DFT results

Q: What does HSE06 on r2SCAN geometries give for an O atom (bonded to 2 In and 1 Ga at 1.86 to 2.16 Å) in amorphous InGaZnO4 of low density (5.24 g/cm³) (defect-free, quenched sample 7) (remark: such values missed their lab check; a learned potential made the glass)?
A: The quadrupole coupling C_Q of ¹⁷O is 5.93 MHz.